Calculated properties

Formula & Symmetry & System & Method & Mean radial shift ⟨Δr⟩ of the defect's first neighbours (negative if inward) [Å] & Largest displacement of a host atom [Å] \\
\hline
Hf$_{4}$SSe$_{6}$Te & #156 & $\mathrm{V_{Se}}$ (q = 0) (site 5 of 6), 36 atoms/cell & r²SCAN+D3(BJ) & 0.333 & 0.356 \\
Rb$_{2}$TeBr$_{4}$I$_{2}$ & #87 & $\mathrm{Te_{I}}$ (q = 0), 36 atoms/cell & r2SCAN meta-GGA & -0.178 & 0.178 \\